Calculated properties

formula; symmetry; case; theory; remark; result
Ru₂Ir₉Co; P4/mmm; -; DFT (PBEsol); doubtful; highest spin magnetic moment among all atomic sites 0.549 μB
Pd₃Bi; Pmma; (100) facet, 11.7 Å film; HSE12; doubtful: it includes the strain energy of another functional's geometry; surface energy γ 0.95 J/m2